First-principles data

## AlS₄ [I4₁/amd]
r²SCAN results
density: 2.05 g/cm³
energy above competing phases: 262 meV/atom
cohesive energy: 3.44 eV/atom
states at Fermi level: 0.43 per eV per atom

## beta-tellurium(VI) oxide
r²SCAN results
density: 6.32 g/cm³
energy above competing phases: -52 meV/atom
cohesive energy: 3.63 eV/atom
observed: density 5.08 g/cm³ (288 to 298 K)

## F₆Pb₂Sn [P2₁/c]
r2SCAN+rVV10 results
density: 7.24 g/cm³
energy above competing phases: 6 meV/atom
cohesive energy: 4.22 eV/atom

## alpha-gallia [R3̄c]
r2SCAN+rVV10 results
density: 6.50 g/cm³
energy above competing phases: 7 meV/atom
cohesive energy: 5.06 eV/atom
observed: density 6.4762 g/cm³ (α (corundum type), 297 K, X-ray density); Ga2O3 (C2/m): cohesive energy 4.94 eV per atom (heats of formation)